Q: What does HSE06 give for Al6CuNiPt2 (P3m1) (remark: doubtful: it includes the strain energy of another functional's geometry)?
A: The E_f is -0.82 eV per atom.

Q: What does r²SCAN+rVV10 give for AlNbNi2 (P4/mmm)?
A: The E_f is -0.44 eV per atom.

Q: What does r2SCAN give for Mo2Ta2W5 (Immm)?
A: The E_f is -0.11 eV per atom.

Q: What does HSE06+D3(BJ) give for a free-standing 2D crystal of Au2F8Sb (C2/m) (1-layer) (remark: doubtful: it includes the strain energy of another functional's geometry)?
A: The E_f is -1.40 eV per atom.

Task: estimate the WC result for CuGaRhTa (F-43m) (remark: doubtful: it includes the strain energy of another functional's geometry).
Answer: E_f -0.33 eV per atom

Q: What does PET-OMat-S (machine-learned potential) give for Cu4Ge2HgSe6Te2Zn (Amm2)?
A: The E_f is -0.24 eV per atom.

Q: What does PBEsol give for S3Sr (P-421m)?
A: The E_f is -1.11 eV per atom.

Task: estimate the N12 result for a free-standing 2D crystal of Br4CdGe (C2/m) (1-layer) (remark: doubtful: it includes the strain energy of another functional's geometry).
Answer: E_f -0.71 eV per atom

Task: estimate the r2SCAN result for LiNaTe (Pnma).
Answer: E_f -1.19 eV per atom

Task: estimate the vdW-DF3-opt1 result for Ag2Au3CuIn2 (Cm) (remark: doubtful: it includes the strain energy of another functional's geometry).
Answer: E_f 0.04 eV per atom

Q: What does r2SCAN give for C2Ge3 (Imm2)?
A: The E_f is 0.46 eV per atom.

Q: What does r²SCAN+D3(BJ) give for AsPt (P63/mmc) (remark: doubtful: it includes the strain energy of another functional's geometry)?
A: The E_f is -0.26 eV per atom.

Q: What does PET-OMat-S (machine-learned potential) give for Au4SnY (P4/mmm)?
A: The E_f is -0.51 eV per atom.

Q: What does r2SCAN give for Hf4N2O3 (C2/m)?
A: The E_f is -2.59 eV per atom.

Q: What does r²SCAN+D3(BJ) give for Hg4O8STe (P2)?
A: The E_f is -0.88 eV per atom.

Q: What does HSE06 give for Au5In (P2/m) (remark: doubtful: it includes the strain energy of another functional's geometry)?
A: The E_f is -0.10 eV per atom.

Task: estimate the r²SCAN+rVV10 result for CaCoNiSi2 (I-4m2).
Answer: E_f -0.59 eV per atom

Task: estimate the r2SCAN result for Rb2WF4Cl2 (C2/m).
Answer: E_f -2.39 eV per atom

Q: What does MACE-MPA-0 (machine-learned potential) give for CsYMnBr6 (P312)?
A: The E_f is -1.72 eV per atom.

Q: What does LDA give for Bi3Pu4Sb (Pm-3m)?
A: The E_f is -0.40 eV per atom.

Q: What does r2SCAN give for GdO6Sc2Y (Pmn21)?
A: The E_f is -3.84 eV per atom.

Task: estimate the vdW-DF3-opt1 result for Pb4SeSnTe4 (I4mm) (remark: doubtful: it includes the strain energy of another functional's geometry).
Answer: E_f -0.39 eV per atom

Q: What does HSE06 give for BaSrNi2Pb6 (Amm2)?
A: The E_f is -0.32 eV per atom.

Q: What does PET-MAD-S 1.6 (machine-learned potential) give for ordered ZnSe0.2Te0.8 (Cm)?
A: The E_f is -0.64 eV per atom.